First-principles data

At the transition-state theory on HSE06-D3(BJ)//r²SCAN+rVV10 level, MoCl5 adsorbed on a full inhibitor layer of butyltrihydroxysilane (bound by Si(nBu)(OH)3 + OH* → SiC4H11O3* + H2O; 3.6 per nm²), less one molecule per cell, on amorphous Al2O3 with 7.2 OH per nm² (1.11 nm² cell) (remark: not checked against measurements; one patch of a glass that a learned potential made; the reference layer relaxed to a lower form; the slab has a lower form; with estimated vibrations) shows an Arrhenius activation energy Ea,des for desorption of the intact molecule, T = 400 °C of 1.39 eV, a log10 of the rate coefficient for molecular desorption in s⁻¹ at 250 °C of 3.6, a log10 of the rate coefficient for molecular desorption in s⁻¹ at 400 °C of 6.6 and a log10 of the rate coefficient for molecular desorption in s⁻¹ at 550 °C of 8.5.

At the transition-state theory on rev-vdW-DF2//r²SCAN+rVV10 level, the reaction Hf(NEtMe)4 → Hf(NEtMe)3* + NEtMe* (Hf(NEtMe)4 = tetrakis(ethylmethylamido)hafnium) at a full inhibitor layer of pyridine (bound by pyridine → C5H4N* + ½ H2; 4.7 per nm²), less one molecule per cell, on bare (111) face of copper (1.48 nm² supercell, gas pressure 10 Pa) (remark: not checked against measurements; from a constrained structure, not a true saddle; the final products' energy is unknown; with estimated vibrations) shows a log10(net TOF / s⁻¹) at 150 °C, without competing reactions of -33.7, a log10(net TOF / s⁻¹) at 250 °C, without competing reactions of -28.4 and a log10(net TOF / s⁻¹) at 350 °C, without competing reactions of -24.7.